crystal	space group	case	theory	result
orthorhombic Sc$_3$Se$_2$S(100) slab	Immm, No. 71	slab thickness = 7.5 Å	PBEsol	theoretical E$_g$ 0.00 eV
Sc$_2$ZrNiAu$_2$Al$_3$	-	(010)-oriented film, t$_{film}$ ≈ 12 Å, surface ∥ parent {10-10}_hex	LDA	work function φ 3.45 eV